DFT results

[r²SCAN+U+rVV10] Bi2FeO(SeO3)2Cl3 (P21/m): valence-band hole effective mass at an angle of 5° to c = 1.6 m₀, hole effective mass along b = 2.0 m₀, hole effective mass at 5 degrees from the direction perpendicular to the bc plane = 4.6 m₀
[r2SCAN] Zn2HgCs2H6 (No. 2): hole effective mass at 18 degrees from the direction perpendicular to the bc plane = 0.61 m₀, mh* at 6° from [01−1] = 0.64 m₀, mh* at 6° from [1−1−1] = 5.3 m₀
[r2SCAN] InK5O4 (No. 59): hole eff. mass (c direction) = 12 m₀, hole effective mass along b = 18 m₀, hole effective mass along [100] = 19 m₀
[r²SCAN+rVV10] ZnCs2SiS4 (No. 70): hole effective mass along [100] = 0.86 m₀, hole eff. mass (c direction) = 2.3 m₀, hole effective mass along b = 7.7 m₀